Calculated properties

ωB97M-V/SMD//B3LYP-D4 gives the aqueous cleavage of the Ge-Si bond of GeF3-SiH3 (a cluster model of SiGe) by HF2⁻ (3 further explicit waters, etchant at 1 mol/L, associative path) (remark: this method missed its lab check; ωB97M-V's barriers for Ge and SiGe are far above those from measured etch rates) a contribution of the gas-phase electronic energy to Δ‡G at T = 25 °C of 179.8 kJ mol⁻¹, a ΔΔG‡_solv (continuum model, 25 °C) of -32.6 kJ mol⁻¹, a ZPE contribution to ΔG‡ at 25 °C of -8.7 kJ mol⁻¹, a thermal enthalpy term in the activation free energy at 25 °C of -2.8 kJ mol⁻¹ and an activation entropy term −TΔS‡ at 25 °C of 7.0 kJ mol⁻¹.
ωB97M-V/SMD//B3LYP-D4 predicts that the cleavage by aqueous HF of the Ta–N bond in a TaO(OH)2-NHTaO(OH)2 cluster modeling the oxidized surface of tantalum nitride (3 extra explicit H2O, [etchant] = 1 M, incoming ligand coordinates to the metal first) (remark: this method missed its lab check; B3LYP-D4 and ωB97M-V disagree, so the saddle may be misplaced; a lower path may exist; the metal has fewer neighbors than in many solids, so may react far more easily than its film; the metal may hold too few waters; ωB97M-V's barriers on metals are below measured ones; forms with a further bridge, which can be much lower, were left out) has a contribution of the gas-phase electronic energy to Δ‡G at T = 25 °C of 171.9 kJ mol⁻¹, a ΔΔG‡_solv (continuum model, 25 °C) of 3.2 kJ mol⁻¹, a ZPE contribution to ΔG‡ at 25 °C of -17.3 kJ mol⁻¹, a thermal enthalpy term in the activation free energy at 25 °C of 6.5 kJ mol⁻¹ and an activation entropy term −TΔS‡ at 25 °C of -17.7 kJ mol⁻¹.
ωB97M-V/SMD//B3LYP-D4 gives Si–C bond cleavage by HF in the low-k organosilicate cluster model Si(OSiH3)(OH)2-CH3 in aqueous solution (extra explicit waters: 3, etchant: 1 M, mechanism: associative) (remark: this method missed its lab check) a contribution of the gas-phase electronic energy to Δ‡G at T = 25 °C of 111.8 kJ mol⁻¹, a ΔΔG‡_solv (continuum model, 25 °C) of -5.0 kJ mol⁻¹, a ZPE contribution to ΔG‡ at 25 °C of 3.1 kJ mol⁻¹, a thermal enthalpy term in the activation free energy at 25 °C of -1.0 kJ mol⁻¹ and an activation entropy term −TΔS‡ at 25 °C of 53.6 kJ mol⁻¹.
ωB97M-V/SMD//B3LYP-D4 predicts that rupture of the silicon–carbon bond of the low-k organosilicate model compound SiF3-CH3 by the OH⁻ anion in an aqueous medium (extra explicit waters: 2, etchant: 1 M, mechanism: associative) (remark: this method missed its lab check) has a contribution of the gas-phase electronic energy to Δ‡G at T = 25 °C of 166.9 kJ mol⁻¹, a ΔΔG‡_solv (continuum model, 25 °C) of -18.9 kJ mol⁻¹, a ZPE contribution to ΔG‡ at 25 °C of -11.2 kJ mol⁻¹, a thermal enthalpy term in the activation free energy at 25 °C of -3.2 kJ mol⁻¹ and an activation entropy term −TΔS‡ at 25 °C of 8.3 kJ mol⁻¹.